First-principles data

When Cu3Au12Al in P4/mmm is calculated with r2SCAN meta-GGA, the CIELAB lightness L* is 82, the a* coordinate in CIELAB color space is 13, the CIELAB yellow-blue coordinate b* is 14 and the C* (CIELAB color) is 19.
When A-site-ordered perovskite SrCu3Ru4O12 is calculated with r2SCAN meta-GGA, the CIELAB lightness L* is 58, the a* coordinate in CIELAB color space is 2, the CIELAB yellow-blue coordinate b* is 3 and the C* (CIELAB color) is 4.
When TiTa2Se6 in C2/m is calculated with r2SCAN+rVV10, the CIELAB lightness L* is 63, the a* coordinate in CIELAB color space is 11, the CIELAB yellow-blue coordinate b* is 18 and the C* (CIELAB color) is 21.
We ran r2SCAN+rVV10 on C8H24Br3N4O4Pd in C2 and found that its CIELAB lightness L* is 34, its a* coordinate in CIELAB color space is 15, its CIELAB yellow-blue coordinate b* is -2 and its C* (CIELAB color) is 15.
When LaY2In2 in Cmcm is calculated with r2SCAN meta-GGA, the CIELAB lightness L* is 81, the a* coordinate in CIELAB color space is 1, the CIELAB yellow-blue coordinate b* is 1 and the C* (CIELAB color) is 1.
We ran r2SCAN+rVV10 on NiCoTe4 in C2/m and found that its CIELAB lightness L* is 80, its a* coordinate in CIELAB color space is 1, its CIELAB yellow-blue coordinate b* is 3 and its C* (CIELAB color) is 3.
When YAl6 in P4/nbm is calculated with r2SCAN meta-GGA, the CIELAB lightness L* is 85, the a* coordinate in CIELAB color space is 0.00, the CIELAB yellow-blue coordinate b* is -5 and the C* (CIELAB color) is 5.
When Fe5Si in Cmmm is calculated with r2SCAN meta-GGA, the CIELAB lightness L* is 80, the a* coordinate in CIELAB color space is 1, the CIELAB yellow-blue coordinate b* is 7 and the C* (CIELAB color) is 7.
When Ag3Zn7Al in P3m1 is calculated with r2SCAN meta-GGA, the CIELAB lightness L* is 92, the a* coordinate in CIELAB color space is 0.00, the CIELAB yellow-blue coordinate b* is -1 and the C* (CIELAB color) is 1.
We ran r2SCAN meta-GGA on Y3Pd12Bi in P4/mmm and found that its CIELAB lightness L* is 77, its a* coordinate in CIELAB color space is -1, its CIELAB yellow-blue coordinate b* is -3 and its C* (CIELAB color) is 3.
We ran r2SCAN meta-GGA on NiRuSi2 in P21 and found that its CIELAB lightness L* is 74, its a* coordinate in CIELAB color space is -3, its CIELAB yellow-blue coordinate b* is 1 and its C* (CIELAB color) is 3.
When tetragonal dichromium boride is calculated with r2SCAN meta-GGA, the CIELAB lightness L* is 81, the a* coordinate in CIELAB color space is 3, the CIELAB yellow-blue coordinate b* is 1 and the C* (CIELAB color) is 3.
We ran r2SCAN meta-GGA on Hf2CuAu in P4mm and found that its CIELAB lightness L* is 77, its a* coordinate in CIELAB color space is -1, its CIELAB yellow-blue coordinate b* is -4 and its C* (CIELAB color) is 4.
We ran r2SCAN meta-GGA on LaZn10Al2 in Fmmm and found that its CIELAB lightness L* is 89, its a* coordinate in CIELAB color space is -1, its CIELAB yellow-blue coordinate b* is 1 and its C* (CIELAB color) is 2.
We ran r2SCAN meta-GGA on Y3Au2Zn9 in Immm and found that its CIELAB lightness L* is 82, its a* coordinate in CIELAB color space is 1, its CIELAB yellow-blue coordinate b* is 4 and its C* (CIELAB color) is 4.
We ran r2SCAN meta-GGA on Sr3Pt7Si2 in R-3m and found that its CIELAB lightness L* is 79, its a* coordinate in CIELAB color space is 2, its CIELAB yellow-blue coordinate b* is 5 and its C* (CIELAB color) is 5.